Simulation summary

We ran rVV10 on a neutral Zr-site vacancy (V_Zr) (site 2 of 2) in Hf3Zr2Se6Te4 in P3m1 (45-atom host supercell) and found that its near-Fermi-level density of states (DOS, window half-width ≈ 0.4 eV) is 0.224 states/eV per atom.
When La6ZnIn5 in Cmmm is calculated with HSE06, the near-Fermi-level density of states (DOS, window half-width ≈ 0.4 eV) is 0.489 states/eV per atom.
We ran HSE06 on Hf3Ta3Ir10 in P2/m and found that its near-Fermi-level density of states (DOS, window half-width ≈ 0.4 eV) is 0.340 states/eV per atom.
When a Sn-for-Ga substitution (Sn_Ga) in MAX-phase Ti2GaN (1 out of 8) is calculated with r²SCAN, the near-Fermi-level density of states (DOS, window half-width ≈ 0.4 eV) is 0.429 states/eV per atom.
We ran GGA-PBEsol on a B-for-C substitution (B_C) in Sc8C2N3 in C2/m (1 out of 4) (remark: doubtful: the average over energy may be far from the value at the Fermi level itself, and can even change the other way) and found that its near-Fermi-level density of states (DOS, window half-width ≈ 0.4 eV) is 0.640 states/eV per atom.
We ran GGA-PBEsol on Pd3CuAu4 in Cmmm and found that its near-Fermi-level density of states (DOS, window half-width ≈ 0.4 eV) is 0.569 states/eV per atom and its mixing energy relative to Pd3Cu5 and Pd3Au5 in the Cmmm structure is -8.440 meV/atom.
We ran WC on Hf substituting for Mo in Ti2Mo2Rh in I4/mmm (1 in 10) and found that its near-Fermi-level density of states (DOS, window half-width ≈ 0.4 eV) is 0.613 states/eV per atom.
We ran r²SCAN on LaYRu2Zn in Cm and found that its near-Fermi-level density of states (DOS, window half-width ≈ 0.4 eV) is 0.726 states/eV per atom.
We ran OFR2 on a neutral Sb-site vacancy (V_Sb) in Sn4Sb2TeSe in Fmm2 (32-atom host supercell) and found that its near-Fermi-level density of states (DOS, window half-width ≈ 0.4 eV) is 0.384 states/eV per atom.
When ErRu2Sn in I4/mmm is calculated with r²SCAN, the near-Fermi-level density of states (DOS, window half-width ≈ 0.4 eV) is 0.954 states/eV per atom, the spin polarization ratio near the Fermi energy is -16.74 % and the maximum spin magnetic moment on a single atom is 3.000 Bohr magnetons.
We ran HSE06 on Li3Ca3Zn5Sn in Imm2 and found that its near-Fermi-level density of states (DOS, window half-width ≈ 0.4 eV) is 0.403 states/eV per atom.
When a neutral Ir-site vacancy (V_Ir) (13-fold site) in Ir3Ge in I4/mcm (32-atom host supercell) is calculated with rMS-RPBEl, the near-Fermi-level density of states (DOS, window half-width ≈ 0.4 eV) is 0.702 states/eV per atom.